Simulation summary

compound; space group; functional; result
Sc5HfIn4; P4/mmm; r²SCAN; "mean Bader charge (Sc) 1.24 e; mean Bader charge (Hf) -1.21 e; mean Bader charge (In) -1.25 e"
rubidium ozonide (RbO3); P21/c; HSE; sizes of the largest moments within atomic spheres (O) 0.30 μB
Mg2PdAu4; I4/mmm; r²SCAN; "quadrupole coupling size (Pd) 93.4 MHz; highest NQR line (Pd) 28.0 MHz"
NdNi2P2; I4/mmm; r²SCAN; "mean Bader charge (Nd) 1.58 e; mean Bader charge (Ni) -0.01 e; mean Bader charge (P) -0.78 e"